| Crystal | Symmetry | Case | Theory | Remark | Result |
|---|---|---|---|---|---|
| [Ru(SO$_4$)(OH)(H$_2$O)$_4$]- (solvent: water) | - | octahedral, singlet, ligand bound by 1 sulfuryl O; ligand, in any protonation state: sulfate | ωB97M-V/SMD//B3LYP-D4 with no outer waters | - | HOMO energy level (E$_{HOMO}$) -7.234 eV; LUMO energy (may be a diffuse state) 0.640 eV; ΔE$_{solv}$ (continuum model) -423.8 kJ/mol; dipole moment about the center of mass 20.03 D |
| platinum dialuminide (PtAl$_2$) | Fm$\bar{3}$m, cubic | sodium dopant on an aluminum site ($\mathrm{Na_{Al}}$) | optB86b-vdW on r2SCAN geometries | not checked against measurements | dissolution energy of Na with elemental bulk Na and Al as reference states 1.84 eV |
| Ta$_4$N$_3$ | I4/mmm, tetragonal | rhenium interstitial migration, vacancy-ordered rock-salt structure | r2SCAN meta-GGA | - | Bader charge of Re in the lowest-energy configuration -0.67 e; μ(Re) in the lowest-energy state 0 μB; defect relaxation volume in the ground state 19.0 Å^3; shortest Re–N interatomic distance in the most stable configuration 2.33 Å; shortest Re–Ta interatomic distance in the most stable configuration 2.38 Å |
| intermediate in the aqueous oxidation of the Si-H bond of Si(SiH3)F2-H (a cluster model of silicon) by H2O2 with HF | - | 3 further explicit waters, etchant at 1 mol/L, its parts already together, multistep oxidation; at this point: adduct | B3LYP-D4/C-PCM | - | Si–H distance to the leaving group 1.487 Å; internuclear separation R(Si–O) of the new bond 1.840 Å; angle subtended at the central atom by the added group and the leaving group 82 degrees |
| O-vacancy defect near the HfO$_2$(100) (orthorhombic)/SiO$_2$ (amorphous) interface | - | 3.0 Å into the amorphous SiO2 from interface 1, at a site bonded to 2 Si | HISS | one site in one model; the same calculation in HSE06 missed its lab check | ε(+2/0) above the valence band of orthorhombic-phase HfO$_2$ 2.92 eV |
| indium monoarsenide (InAs) | F$\bar{4}$3m, cubic | (100) surface, 18.3 Å slab, with a stepped cut in a cell of 6.11 × 6.11 Å, for the In atom 1.82 Å below the outermost atom | r2SCAN meta-GGA | the clean faces are a reconstruction, which may need heat to form; may depend on the slab's thickness | QTAIM atomic charge 0.75 e; nearest In–As separation 2.655 Å |
| OH-terminated amorphous HfO$_2$ (6.7 OH nm⁻²) | - | C atom (bonded to 3 H and N; one of 4 alike) of intact adsorbed SiH2(NMe2)2, coverage 0.84 per nm² | PBEsol ΔSCF on r2SCAN+rVV10 geometries | its lab check passed, but had no case like this; one small patch, and a learned potential made the glass | BE(C 1s) relative to E$_{vac}$ of the surface prior to adsorption (single-line experimental calibration) 290.04 eV |
| (0001) face of wurtzite-structure ZnO after hydroxylation, carrying 5.6 OH bridges per nm² | - | surface Zn atom (bonded to 4 O; 1.3 Å below the adsorbate-free surface's top heavy atom) beside intact adsorbed iPrOH, coverage 0.92 per nm² | HSE06 ΔSCF on r2SCAN+rVV10 geometries | the slab has an unscreened polarization field; the slab's own field lowers the top's lines by roughly 0.2 eV against the substrate's; at best metastable, as a reacted form is lower; a bond of the surface opens | Zn 2p3/2 relative binding energy (substrate line set to zero) 0.74 eV |
| ZnInGaO4 | R3m | B on In's site, ordered model, charge +3, 1 unpaired electron, B relaxed off the site, no free-carrier scattering, 1e20 defects/cm³ | PBEsol (partly with r2SCAN force constants) + T-matrix and Boltzmann transport | the same calculation in r2SCAN missed its lab check on dopants that give free carriers; leaves out scattering by the defect's spin or reorientation; the real, disordered material conducts heat much less well | mean phonon-defect scattering rate at 0.5 THz (mass perturbation only) 0.014 ns⁻¹; mean phonon-defect scattering rate at 1 THz (mass perturbation only) 0.20 ns⁻¹; mean phonon-defect scattering rate at 1.5 THz (mass perturbation only) 0.96 ns⁻¹; mean phonon-defect scattering rate at 2 THz (mass perturbation only) 1.8 ns⁻¹; mean phonon-defect scattering rate at 3 THz (mass perturbation only) 12 ns⁻¹; mean phonon-defect scattering rate at 4 THz (mass perturbation only) 29 ns⁻¹ |
| 2H-phase MoSe$_2$ (P63/mmc) with 2.08% Cl-for-Se substitution (dopant concentration 6.7×10²⁰ cm⁻³) | - | bulk layered crystal, periodic array of neutral dopants, at the undoped r2SCAN+rVV10 lattice, site symmetry 3m, no spin-orbit coupling | r2SCAN on r2SCAN+rVV10 geometries | not checked against measurements; another form is close in energy, and other methods may prefer it | Fermi energy measured from the bottom of the conduction band for rigid filling of the undoped host bands with as many electrons 0.132 eV; D(E$_F$) for rigid bands of the pure host at matched electron density 8.1e+21 per eV per cm³ |
| ordered Mg$_{0.5}$Zn$_{0.5}$O | Pmc2$_1$, orthorhombic | rhenium dopant on a magnesium site ($\mathrm{Re_{Mg}}$), an ordered alloy | DD-RSH-CAM | - | nearest-neighbor Re-O distance (charge state +1) 1.91 Å; off-center displacement of Re (charge state +1) 0.34 Å; nearest-neighbor Re-O distance (charge state 0) 1.83 Å; off-center displacement of Re (charge state 0) 0.44 Å; nearest-neighbor Re-O distance (charge state -1) 1.82 Å; off-center displacement of Re (charge state -1) 0.48 Å |
| V_Ga near the SiO$_2$/Al$_{0.25}$Ga$_{0.75}$N interface on the polar faces of Al$_{0.25}$Ga$_{0.75}$N | - | 1.2 Å into the Al0.25Ga0.75N from interface 2, the N face, (000-1), of Al0.25Ga0.75N against SiO2, at a site bonded to 4 N | r2SCAN meta-GGA | one site in one model; includes a wider rearrangement of the stack; not converged with the cell's size; the same calculation in HSE06 missed its lab check | effective correlation energy U_eff at charge state +1 0.03 eV |
| amorphous In-Ga oxide (In:Ga = 3:1) | - | O atom (bonded to 4 In; 3.90 Å from the defect) at interstitial H (charge -1; as a hydroxyl; nearest metals In at 2.5 Å, In at 2.5 Å, In at 2.6 Å, In at 2.8 Å and In at 3.2 Å) | HSE06 on r2SCAN geometries | such values missed their lab check; a learned potential made the glass; metals trap two of the electrons, and in HSE06 such forms are almost never as stable as charge +1; includes a lasting rearrangement of the glass | nuclear quadrupole coupling constant C_Q of ¹⁷O 2.20 MHz |
| copper (Cu) | Fm$\bar{3}$m, cubic | pair of substitutional nickel (replacing copper) and interstitial hydrogen atoms, 108-site supercell, 3.99 Å apart, sharing 1 host neighbour, H beside 6 Cu | r2SCAN meta-GGA | - | Ni magnetic moment 0.00 μB; H magnetic moment 0.00 μB |
| 2H-tungsten(IV) selenide | P6$_3$/mmc, hexagonal | tungsten-site vacancy ($\mathrm{V_{W}}$), net spin 2 μB at charge 0 and 3 μB at charge -1, in a metastable form at charge 0 | DD-r2SCAN | the spin is unsure | generalised configuration coordinate offset ΔQ between the 0 and -1 charge states 3.35 amu^½ Å; largest single-atom relaxation between charge states 0 and -1 0.12 Å |
| cadmium(II) selenide (CdSe) | P6$_3$mc, hexagonal | sulfur on a selenium site at an I2-type (0001) stacking fault, charge 0 | r2SCAN (VASP) | not checked against measurements; no larger than its uncertainty | change in the fault energy per 1% of sites (of the Se sites, estimated for a dilute random solution) 0.1 mJ/m² |